DFT-LDA predicts that PdAg2Cu3Sn2 (space group Pm) has a DOS near EF (about ±0.2 eV) of 0.304 states/eV per atom. DFT (PBE) predicts that HfCo (space group Pm-3m, no. 221) (cell parameters taken from TiCo) has a DOS near EF (about ±0.2 eV) of 0.972 states/eV per atom, a largest on-site spin moment of 0.000 μB, a free-carrier plasma energy averaged over all directions of 6.904 eV and a direction-averaged resistivity scaling figure of merit (ρ0λ) of 5.392 10⁻¹⁶ Ω m². DFT (PBEsol) predicts that ζ-Ta4C3 has a DOS near EF (about ±0.2 eV) of 0.304 states/eV per atom. DFT (PBEsol) predicts that Pb2GeGa5 (space group P3m1) (on the lattice of Sn2GeGa5) (remark: doubtful) has a DOS near EF (about ±0.2 eV) of 0.377 states/eV per atom. DFT (PBE) predicts that RbCuTaN2 (space group P-4m2, no. 115) has a DOS near EF (about ±0.2 eV) of 0.609 states/eV per atom. DFT (r2SCAN) predicts that AgAl (space group R-3m, no. 166) has a DOS near EF (about ±0.2 eV) of 0.309 states/eV per atom, a mean carrier speed at the Fermi energy of 9.628 10⁵ m/s, a Hill shear modulus of 28.24 GPa, an E_VRH of 77.57 GPa, an elastic modulus C11 of 136.0 GPa and an elastic modulus C12 of 96.41 GPa. WC predicts that elemental mercury (Hg) (space group P6/mmm, no. 191) (-1.6% strain applied along the [0001] axis) (remark: doubtful) has a DOS near EF (about ±0.2 eV) of 0.180 states/eV per atom. DFT (PBEsol) predicts that Nb2CN (space group P4/mmm, no. 123) (shear strain of +2.25% between the [110] and [001] directions) (remark: doubtful: the differences between the cells may be largely numerical noise or rounding) has a DOS near EF (about ±0.2 eV) of 0.432 states/eV per atom. DFT (PBEsol) gives Ta3WC4 (space group R-3m, no. 166) a DOS near EF (about ±0.2 eV) of 0.338 states/eV per atom. DFT (PBE) gives LiNbNCl (space group P-6m2, no. 187) (ε_biax = +2.4% in the (0001) plane) a DOS near EF (about ±0.2 eV) of 0.548 states/eV per atom. DFT (PBE) gives ZrW2Mo (space group P2/m, no. 10) a DOS near EF (about ±0.2 eV) of 0.789 states/eV per atom and a mean carrier speed at the Fermi energy of 4.909 10⁵ m/s. DFT (PBEsol) gives WSiC2 (space group P6_3mc, no. 186) a DOS near EF (about ±0.2 eV) of 0.369 states/eV per atom. DFT (PBE) predicts that InCuNiSn (space group F-43m) has a DOS near EF (about ±0.2 eV) of 0.527 states/eV per atom and a mean carrier speed at the Fermi energy of 6.874 10⁵ m/s. DFT (PBE) gives FeCoPdCu (space group Pmmm, no. 47) a DOS near EF (about ±0.2 eV) of 0.799 states/eV per atom, a mean carrier speed at the Fermi energy of 2.966 10⁵ m/s, a spin polarisation of the electronic states near the Fermi level of -60.70 % and a largest on-site spin moment of 2.938 μB. DFT-LDA predicts that Sn3Si7 (space group R3m, no. 160) (+1.5% (0001) biaxial strain, out-of-plane dimension fixed) has a DOS near EF (about ±0.2 eV) of 0.033 states/eV per atom, a strain energy per atom of 5.746 meV/atom and an average of the two in-plane principal stresses (tension taken as positive) of 2.602 GPa. PW91 gives Nb3Mo3PtAl (space group Pmm2, no. 25) (-1% strain applied along the [100] axis) a DOS near EF (about ±0.2 eV) of 1.131 states/eV per atom.